At the r2SCAN level, La5In in P-62m, No. 189 shows a number of 5d electrons per lanthanum atom in filled states of 2.3, a normalized first moment of the occupied La 5d projected density of states about EF of -1.02 eV, a number of 4f electrons per lanthanum atom in filled states of 0.1, a normalized first moment of the occupied La 4f projected density of states about EF of -0.66 eV, a number of 5s electrons per indium atom in filled states of 1.2 and a normalized first moment of the occupied In 5s projected density of states about EF of -5.34 eV.

At the r2SCAN+rVV10 level, C20H40CuN6O8 in P-1, No. 2 shows a number of 2p electrons per nitrogen atom in filled states of 3.8, an occupied N 2p band center relative to the valence band maximum of -5.66 eV, a number of 1s electrons per hydrogen atom in filled states of 0.6, an occupied H 1s band center relative to the valence band maximum of -6.62 eV, a number of 3d electrons per copper atom in filled states of 9.3 and an occupied Cu 3d band center relative to the valence band maximum of -2.10 eV.

At the r2SCAN level, Y2Ni2Rh5Zn in P4/mbm, No. 127 shows a number of 4d electrons per yttrium atom in filled states of 2.1, a normalized first moment of the occupied Y 4d projected density of states about EF of -2.71 eV, a number of 3d electrons per nickel atom in filled states of 8.8, a normalized first moment of the occupied Ni 3d projected density of states about EF of -2.01 eV, a number of 4d electrons per rhodium atom in filled states of 8.4 and a normalized first moment of the occupied Rh 4d projected density of states about EF of -2.38 eV.

According to r2SCAN+rVV10, C3H9AlCl3P in P21/m has a number of 3p electrons per chlorine atom in filled states of 5.5 and an occupied Cl 3p band center relative to the valence band maximum of -1.38 eV.

At the r2SCAN level, CoNi7Pt4 in P-1 shows a number of 3d electrons per cobalt atom in filled states of 7.6, a normalized first moment of the occupied Co 3d projected density of states about EF of -2.88 eV, a number of 3d electrons per nickel atom in filled states of 8.8, a normalized first moment of the occupied Ni 3d projected density of states about EF of -2.18 eV, a number of 5d electrons per platinum atom in filled states of 9.0 and a normalized first moment of the occupied Pt 5d projected density of states about EF of -3.90 eV.

According to r2SCAN, NaAgBe2F6 in C2/c, No. 15 has a number of 4d electrons per silver atom in filled states of 10, an occupied Ag 4d band center relative to the valence band maximum of -0.62 eV, a number of 2p electrons per fluorine atom in filled states of 5.7 and an occupied F 2p band center relative to the valence band maximum of -4.03 eV.

According to r2SCAN, Ti2Ge3Si in C2221 has a number of 3d electrons per titanium atom in filled states of 3.1, a normalized first moment of the occupied Ti 3d projected density of states about EF of -1.78 eV, a number of 4s electrons per germanium atom in filled states of 1.4, a normalized first moment of the occupied Ge 4s projected density of states about EF of -8.57 eV, a number of 4p electrons per germanium atom in filled states of 2.7 and a normalized first moment of the occupied Ge 4p projected density of states about EF of -3.85 eV.

At the r2SCAN level, Sc2CrIr5B2 in P4/mbm shows a number of 3d electrons per scandium atom in filled states of 1.8, a normalized first moment of the occupied Sc 3d projected density of states about EF of -3.28 eV, a number of 3d electrons per chromium atom in filled states of 4.9, a normalized first moment of the occupied Cr 3d projected density of states about EF of -2.36 eV, a number of 5d electrons per iridium atom in filled states of 7.9 and a normalized first moment of the occupied Ir 5d projected density of states about EF of -3.84 eV.

At the r2SCAN+rVV10 level, AgAlCl5 in C2/c shows a number of 4d electrons per silver atom in filled states of 9.5, an occupied Ag 4d band center relative to the valence band maximum of -3.15 eV, a number of 3p electrons per aluminum atom in filled states of 1.4, a number of 3p electrons per chlorine atom in filled states of 5.4 and an occupied Cl 3p band center relative to the valence band maximum of -2.19 eV.

According to r2SCAN, TaAl7 in Fm-3m, No. 225 has a number of 5d electrons per tantalum atom in filled states of 4.4, a normalized first moment of the occupied Ta 5d projected density of states about EF of -2.55 eV, a number of 3p electrons per aluminum atom in filled states of 2.1 and a normalized first moment of the occupied Al 3p projected density of states about EF of -4.42 eV.

At the r2SCAN level, Rb4MgCdPb2 in C2/m shows a number of 4p electrons per rubidium atom in filled states of 6.0, an occupied Rb 4p band center relative to the valence band maximum of -12.68 eV, a number of 4d electrons per cadmium atom in filled states of 10, an occupied Cd 4d band center relative to the valence band maximum of -8.84 eV, a number of 6s electrons per lead atom in filled states of 1.8 and an occupied Pb 6s band center relative to the valence band maximum of -7.91 eV.

At the r2SCAN level, BaNi2Sn in R-3m shows a number of 5p electrons per barium atom in filled states of 6.0, a normalized first moment of the occupied Ba 5p projected density of states about EF of -13.95 eV, a number of 3d electrons per nickel atom in filled states of 9.0, a normalized first moment of the occupied Ni 3d projected density of states about EF of -1.60 eV, a number of 5s electrons per tin atom in filled states of 1.5 and a normalized first moment of the occupied Sn 5s projected density of states about EF of -8.09 eV.

At the r2SCAN level, NiAuSb4 in P2_1/c, No. 14 shows a number of 5p electrons per antimony atom in filled states of 3.3 and a normalized first moment of the occupied Sb 5p projected density of states about EF of -3.40 eV.

According to r2SCAN, beta-BaP2O6 has a number of 5p electrons per barium atom in filled states of 6.0, an occupied Ba 5p band center relative to the valence band maximum of -9.87 eV, a number of 3p electrons per phosphorus atom in filled states of 1.2, an occupied P 3p band center relative to the valence band maximum of -5.47 eV, a number of 2p electrons per oxygen atom in filled states of 5.1 and an occupied O 2p band center relative to the valence band maximum of -2.75 eV.

According to r2SCAN, La2Pt8Sn in Amm2, No. 38 has a number of 5s electrons per tin atom in filled states of 1.3, a normalized first moment of the occupied Sn 5s projected density of states about EF of -8.44 eV, a number of 5p electrons per tin atom in filled states of 2.7 and a normalized first moment of the occupied Sn 5p projected density of states about EF of -3.78 eV.

According to r2SCAN, PtAlTeO6 in P42nm has a number of 5d electrons per platinum atom in filled states of 7.6, a normalized first moment of the occupied Pt 5d projected density of states about EF of -5.21 eV, a number of 3p electrons per aluminum atom in filled states of 0.6, a normalized first moment of the occupied Al 3p projected density of states about EF of -6.77 eV, a number of 5s electrons per tellurium atom in filled states of 1.2 and a normalized first moment of the occupied Te 5s projected density of states about EF of -10.69 eV.